compound  symmetry  functional  computed band-gap energy [eV]
C19H15O2P  P-1  r2SCAN+rVV10  2.56
AgNiF$_{3}$  R$\bar{3}$, rhombohedral  HSE06  3.50